Simulation summary

| Crystal | Case | Theory | Remark | Mo-F bond length in the transition state (breaking bond) [Å] | Modulus of the imaginary harmonic frequency of the transition structure on a rigid slab [cm-1] | net Bader charge on the adsorbate in the activated complex [e] | Zero-point energy correction to the forward activation energy [eV] |
|---|---|---|---|---|---|---|---|
| the reaction Mo(NH3)F3* → Mo(NH3)F2* + F* on Mo/N-terminated β-Mo2N(001) | - | rev-vdW-DF2 | - | 3.64 | 104 | -1.11 | -0.02 |
| decomposition of surface-bound MoF6 to surface-bound MoF5 and F on Mo(110) with 5.3 coadsorbed NH per nm² | 1.12 nm² cell | rev-vdW-DF2 | the layer rearranges into a higher form than its reference, and a lower one may exist; DFT didn't follow the whole path; the saddle is mainly another motion than the bond's breaking | 2.02 | 79 | -1.47 | 0.00 |
| the reaction MoF3* → MoF2* + F* on Si-terminated tetragonal MoSi2(112) | - | rev-vdW-DF2 | further bonds break past the saddle | 2.65 | 133 | -1.31 | -0.02 |